Simulation summary

DFT-PBEsol gives Al4Se4TeS [Pmm2] (-3% biaxial strain in the (100) plane) a volume per atom of 26 Å³ per atom. PET-OMat-S (machine-learned potential) gives Rh2Ga2Sn [P-3m1, #164] a volume per atom of 18 Å³ per atom.